LiRh2Zr [P4/mmm]
functional: DFT (r2SCAN)
cell volume per atom: 14.9 A^3/atom